DFT results

Q: What does rev-vdW-DF2 give for the dissociation of adsorbed CH<sub>2</sub>NCH into adsorbed CH<sub>2</sub>N and CH on the Si-terminated TaSi<sub>2</sub>(10-12) surface (remark: not checked against measurements; the surface itself rearranges)?
A: The ΔE<sub>r</sub> (each adsorbed species calculated separately) is -0.69 eV.

Q: What does r²SCAN+rVV10 give for the reaction Si-C + HF → Si-F + H-C of one molecule with one Si-C bond in hydrogenated a-SiC containing 42 atom % H (Si<sub>40</sub>C<sub>44</sub>H<sub>60</sub> supercell) (at one 1.91 Å bond picked for a low product, with the attacked Si bonded to 1 H and 3 C, and the leaving C to 1 H and 3 Si at angles of 101°, 103° and 131° to the bond) (remark: this method missed its lab check on reaction energies; the glass is a bond-switching model)?
A: The energy change on reaction, starting from the free gas and the gas-free glass (negative when favoured) is -2.15 eV.

Task: estimate the rev-vdW-DF2 result for the surface dissociation step CH<sub>3</sub>I* + * → CH<sub>3</sub>* + I* on Al/Co-terminated CoAl(110) (remark: not checked against measurements).
Answer: ΔE<sub>r</sub> (each adsorbed species calculated separately) -1.65 eV

Task: estimate the r²SCAN+rVV10//rev-vdW-DF2 result for the reaction Rh(CH2CHCH)* → Rh* + CH2CHCH* on Rh(211) (remark: this method puts whole depositions too far uphill; the slab's lower magnetic state isn't used).
Answer: ΔE<sub>r</sub> (each adsorbed species calculated separately) 0.14 eV